First-principles data

[PBEsol on HSE06 geometries] GaP, Cd_Ga-Cd_Ga complex, charge -1, spin 1/2, about C2v symmetry, nucleus: P with 3 Ga at 2.33 to 2.35 Å and 1 Cd at 2.53 Å, 3.92 Å from the atom with the most spin, mean of 2 alike (remark: the isotropic part lacks core polarization; in a test radical the isotropic part was over 25% off the all-electron value): isotropic ³¹P hyperfine coupling a = 57.1 MHz, axial ³¹P hyperfine coupling b (A∥ = a + 2b) = 39.6 MHz
[PBEsol on HSE06 geometries] zinc-blende InP (F-43m), Ge on P's site, charge 0, spin 1/2, about C1 symmetry, nucleus: P with 4 In at 2.55 to 2.58 Å, 4.13 Å from the atom with the most spin (remark: sensitive to the k-mesh; the isotropic part lacks core polarization; in a test radical the isotropic part was over 25% off the all-electron value): isotropic ³¹P hyperfine coupling a = 15.8 MHz, axial ³¹P hyperfine coupling b (A∥ = a + 2b) = 14.3 MHz
[r2SCAN on HSE06 geometries] quartz (SiO2) (P3221, No. 154), P_Si-Hf_Si complex, charge 0, spin 1/2, about C1 symmetry, nucleus: P with 4 O at 1.58 to 1.73 Å, part of the defect and with the most spin (remark: this charge is never the stable one; the isotropic part lacks core polarization): isotropic ³¹P hyperfine coupling a = 3429 MHz, axial ³¹P hyperfine coupling b (A∥ = a + 2b) = 145 MHz
[HSE06] HfSiO4 (I41/amd), P on Si's site next to Ti on Hf's site, charge -2, spin 1/2, about C1 symmetry, nucleus: P with 3 O at 1.56 to 1.59 Å and 1 Si at 2.30 Å, part of the defect, 2.95 Å from the atom with the most spin (remark: the isotropic part lacks core polarization): isotropic ³¹P hyperfine coupling a = 0.87 MHz, axial ³¹P hyperfine coupling b (A∥ = a + 2b) = 1.07 MHz
[DD-PBE0 on HSE06 geometries] α-quartz GeO2 (P3121), P on Ge's site next to Y on Ge's site, charge +1, spin 1/2, about C1 symmetry, nucleus: P with 4 O at 1.49 to 1.56 Å, part of the defect, 3.65 Å from the atom with the most spin (remark: a lower, rearranged state exists; the isotropic part lacks core polarization): isotropic ³¹P hyperfine coupling a = -0.49 MHz, axial ³¹P hyperfine coupling b (A∥ = a + 2b) = 0.61 MHz
[PBEsol on HSE06 geometries] beta-SiC, v_Si-P_Si complex, 3C polytype, charge -1, spin 1, about Cs symmetry, nucleus: P with 4 C at 1.70 to 1.85 Å, part of the defect, 3.71 Å from the atom with the most spin (remark: the isotropic part lacks core polarization; in a test radical the isotropic part was over 25% off the all-electron value): isotropic ³¹P hyperfine coupling a = 0.22 MHz, axial ³¹P hyperfine coupling b (A∥ = a + 2b) = 0.54 MHz
[DD-PBE0 on HSE06 geometries] GaN, P_N-F_N complex, charge +1, spin 1/2, about C1 symmetry, nucleus: P with 4 Ga at 2.22 to 2.25 Å, part of the defect, 2.23 Å from the atom with the most spin (remark: this charge is never the stable one; the isotropic part lacks core polarization): isotropic ³¹P hyperfine coupling a = 31.7 MHz, axial ³¹P hyperfine coupling b (A∥ = a + 2b) = 9.74 MHz